Simulation summary

- BaMnFeF7 (space group #14): HSE06 hybrid DFT electronic contribution to the dielectric constant 2.51, refraction index 1.58, optical anisotropy Δn 0.021, normal-incidence reflectance below the band gap 0.051, electronic polarizability 11.0 Å³ per formula unit
- SnP2S6 (space group #146): r2SCAN+rVV10 nearest-neighbour bond length d(P–S) 2.03 Å, nearest-neighbour bond length d(Sn–S) 2.59 Å
- Na4MgGe2Se6 (space group #5): r2SCAN meta-GGA mean LO phonon frequency ωLO 27 meV
- ordered BeGe0.5Si0.5As2 (space group #82): r2SCAN with spin–orbit coupling (remark: The undoped crystal's own electrons and holes change the coefficient by 10 μV/K or more up to 10¹⁸ per cm³ at 900 K, and the second set's often at heavier doping and lower temperature too. Those values hang on the gap, and on giving electrons and holes the same relaxation time. r2SCAN usually makes a gap too narrow. HSE06 gives these bands a gap of 1.15 eV) ni at 600 K 1.2e+16 per cm³, ni at 900 K 3.3e+17 per cm³
- AsS2 (space group #2): r2SCAN+rVV10 and r2SCAN frequency ω of the strongest infrared-active mode 228 cm⁻¹, IR intensity of the most intense mode 410 km/mol, sum of IR intensities 1188 km/mol, highest LO frequency of the IR-active modes 398 cm⁻¹
- HfTiS6 (space group Pm), electrons: HSE06 with spin–orbit coupling largest ratio of power factor to scattering time at 300 K 7.8 ×10¹⁰ W/(m K² s), largest ratio of power factor to scattering time at 600 K 17 ×10¹⁰ W/(m K² s), largest ratio of power factor to scattering time at 900 K 25 ×10¹⁰ W/(m K² s)
- BaZnAsF (space group #129), mobile holes (h⁺): HSE06 with spin–orbit coupling thermoelectric power at 600 K and a carrier density of 1e+18 cm⁻³ 592 uV/K, thermoelectric power at 600 K and a carrier density of 1e+19 cm⁻³ 396 uV/K, thermoelectric power at 600 K and a carrier density of 1e+20 cm⁻³ 212 uV/K, thermoelectric power at 600 K and a carrier density of 1e+21 cm⁻³ 77 uV/K
- Ni2Zn3Si (space group #227): r2SCAN meta-GGA resistivity temperature coefficient α at 300 K 0.37 % per K, 77 K resistivity 1.9 μΩ·cm, lowest 8 nm nanowire resistivity among the three axes at 300 K 28 μΩ·cm, electronic mean free path λ at T = 300 K weighted by contribution to the current 9.8 nm, Drude relaxation time at 300 K 15 fs, electron thermal conductivity ke at 300 K (WF law) 54 W m-1 K-1